Relaxed structures from a DFT study of Mg at the Σ5 (310)[001] symmetric tilt grain boundary in fcc Al

They can include metastable forms and reference structures, such as a clean host or a free molecule. Learned potentials proposed many of the starting structures, and made any amorphous part.

A bicrystal and its third vector (Al175Mg), relaxed in r2SCAN:
176
Lattice="7.9893 6.3161 0.0003 -7.9893 6.3161 0.0002 0.0002 0.001 28.5675" pbc="T T T"
Al -0.992 0.879 -0.001
Al -2.987 2.941 0
Al 1.008 2.943 0
Al -4.985 7.202 -0.001
Al -0.988 7.202 -0.001
Al 3.008 7.195 -0.001
Al -2.987 9.259 0
Al 1.008 9.259 0
Al -2.987 5.424 1.283
Al 1.009 5.422 1.284
Al 5.003 5.423 1.283
Al 1.007 11.738 1.284
Al -0.989 3.48 1.785
Al 3.006 3.481 1.785
Al -0.99 9.797 1.785
Al 3.005 9.796 1.785
Al 1.007 1.583 2.365
Al -2.987 7.901 2.367
Al 1.009 7.899 2.365
Al 5.003 7.897 2.366
Al -4.984 6.034 3.027
Al -0.989 6.034 3.027
Al 3.007 6.031 3.029
Al 6.998 6.031 3.028
Al -2.986 4.102 3.71
Al 1.01 4.102 3.71
Al 5.003 4.102 3.71
Al 1.006 10.419 3.71
Al -0.99 2.214 4.279
Al -4.983 8.534 4.281
Al -0.99 8.534 4.28
Al 3.006 8.531 4.279
Al -6.983 6.642 4.928
Al -2.986 6.643 4.928
Al 1.01 6.642 4.928
Al 5.003 6.64 4.928
Al -4.985 4.747 5.556
Al -0.988 4.747 5.556
Al 3.008 4.747 5.558
Al -0.991 11.063 5.558
Al -2.986 2.841 6.193
Al 1.01 2.845 6.196
Al -2.986 9.162 6.195
Al 1.007 9.161 6.196
Al -0.989 0.944 6.815
Al -4.983 7.263 6.815
Al -0.99 7.263 6.815
Al 3.006 7.26 6.816
Al -2.986 5.367 7.459
Al 1.01 5.368 7.459
Al 5.003 5.365 7.464
Al 1.007 11.684 7.459
Al -0.989 3.468 8.075
Al 3.007 3.47 8.082
Al -0.99 9.786 8.082
Al 3.006 9.784 8.076
Al 1.008 1.564 8.717
Al -2.986 7.886 8.718
Al 1.009 7.88 8.717
Al 5.003 7.879 8.717
Al -4.98 5.986 9.341
Al -0.992 5.985 9.341
Al 3.009 5.985 9.351
Al 6.998 5.986 9.351
Al -2.986 4.094 9.994
Al 1.007 4.095 9.989
Al 5.003 4.099 10.005
Al 1.011 10.411 9.989
Al -0.995 2.209 10.557
Al -4.981 8.526 10.566
Al -0.991 8.526 10.566
Al 3.012 8.525 10.557
Al -6.972 6.589 11.236
Al -2.986 6.597 11.247
Al 1 6.589 11.236
Al 5.004 6.601 11.271
Al -4.975 4.725 11.902
Al -0.996 4.725 11.902
Al 2.995 4.732 11.921
Al -0.978 11.048 11.921
Al -2.986 2.827 12.506
Al 1.004 2.834 12.472
Al -2.986 9.14 12.503
Al 1.014 9.151 12.472
Al -0.942 0.917 12.989
Al -4.989 7.19 12.995
Al -0.983 7.19 12.995
Al 2.96 7.233 12.989
Al 2.966 3.316 14.284
Al -0.978 3.388 14.283
Al -2.986 5.428 14.291
Al 1.023 5.421 14.289
Mg 5.004 5.437 14.284
Al -0.947 9.632 14.284
Al 2.996 9.705 14.283
Al 0.995 11.737 14.291
Al -0.943 0.919 15.578
Al -4.989 7.194 15.573
Al -0.982 7.194 15.573
Al 2.961 7.235 15.578
Al -2.986 2.829 16.061
Al 1.004 2.836 16.095
Al -2.986 9.142 16.065
Al 1.014 9.152 16.095
Al 2.996 4.734 16.647
Al -0.978 11.05 16.647
Al -4.975 4.727 16.664
Al -0.996 4.727 16.664
Al -6.972 6.591 17.331
Al -2.986 6.599 17.32
Al 1.001 6.591 17.331
Al 5.004 6.603 17.296
Al -0.994 2.212 18.01
Al -4.981 8.529 18.002
Al -0.99 8.529 18.002
Al 3.012 8.528 18.01
Al -2.986 4.096 18.573
Al 1.007 4.097 18.579
Al 5.003 4.101 18.563
Al 1.011 10.413 18.579
Al -4.98 5.988 19.225
Al -0.992 5.988 19.225
Al 3.009 5.988 19.216
Al 6.998 5.988 19.216
Al -2.986 7.888 19.849
Al 1.009 1.566 19.85
Al 1.009 7.883 19.85
Al 5.003 7.881 19.85
Al -0.989 3.47 20.491
Al 3.007 3.472 20.486
Al -0.99 9.789 20.486
Al 3.006 9.786 20.492
Al -2.986 5.369 21.108
Al 1.01 5.37 21.108
Al 5.003 5.367 21.103
Al 1.007 11.686 21.108
Al -0.989 0.946 21.751
Al -4.983 7.265 21.753
Al -0.99 7.265 21.753
Al 3.006 7.262 21.752
Al -2.986 2.843 22.374
Al 1.01 2.847 22.372
Al -2.986 9.165 22.373
Al 1.007 9.163 22.372
Al -4.985 4.749 23.011
Al -0.988 4.749 23.011
Al 3.008 4.749 23.01
Al -0.991 11.065 23.01
Al -6.983 6.644 23.64
Al -2.986 6.645 23.639
Al 1.01 6.644 23.639
Al 5.003 6.642 23.64
Al -0.989 2.217 24.288
Al -4.983 8.536 24.287
Al -0.99 8.536 24.287
Al 3.006 8.533 24.288
Al -2.986 4.104 24.856
Al 1.01 4.104 24.857
Al 5.003 4.104 24.857
Al 1.006 10.42 24.857
Al -4.984 6.036 25.54
Al -0.989 6.036 25.54
Al 3.007 6.033 25.539
Al 6.999 6.033 25.539
Al 1.007 1.584 26.202
Al -2.986 7.903 26.201
Al 1.01 7.9 26.202
Al 5.003 7.898 26.201
Al -0.989 3.482 26.782
Al 3.007 3.483 26.783
Al -0.99 9.799 26.783
Al 3.005 9.798 26.782
Al -2.986 5.425 27.284
Al 1.009 5.423 27.284
Al 5.003 5.424 27.284
Al 1.007 11.739 27.284

A bicrystal and its third vector (Al43Mg), relaxed in r2SCAN:
44
Lattice="3.9947 0 -0.0002 0 6.3161 0.0005 -0.0014 0.0024 28.5681" pbc="T T T"
Al 3.003 0.891 0
Al 1.005 2.953 0
Al 1.005 5.427 1.281
Al 3.002 3.488 1.784
Al 1.005 1.593 2.353
Al 3.002 6.043 3.016
Al 1.005 4.114 3.704
Al 3.002 2.225 4.27
Al 1.005 0.335 4.912
Al 3.002 4.753 5.543
Al 1.004 2.854 6.178
Al 3.002 0.95 6.8
Al 1.004 5.372 7.45
Al 3.002 3.471 8.065
Al 1.004 1.568 8.703
Al 3.002 5.983 9.337
Al 1.004 4.097 9.973
Al 3.002 2.212 10.535
Al 1.004 0.273 11.233
Al 3.002 4.724 11.905
Al 1.004 2.828 12.455
Al 3.002 0.924 12.961
Al 3.002 3.298 14.284
Mg 1.005 5.416 14.283
Al 3.001 0.925 15.607
Al 1.004 2.829 16.113
Al 3.001 4.725 16.663
Al 1.004 0.275 17.335
Al 3.001 2.214 18.033
Al 1.003 4.099 18.595
Al 3.001 5.985 19.231
Al 1.003 1.569 19.864
Al 3.001 3.473 20.503
Al 1.003 5.374 21.118
Al 3 0.953 21.768
Al 1.003 2.856 22.39
Al 3 4.756 23.025
Al 1.003 0.338 23.656
Al 3 2.228 24.297
Al 1.003 4.117 24.863
Al 3 6.046 25.552
Al 1.003 1.597 26.215
Al 3 3.492 26.783
Al 1.003 5.43 27.286
